compound; symmetry; method; remark; energy of mixing from PtRuNi2Si2 and IrRuNi2Si2 in the P4mm structure [meV/atom]
tetragonal IrPtRu₂Ni₄Si₄; I4mm, no. 107; r²SCAN; doubtful: the cell and its end members may not have kept one structure; -3.536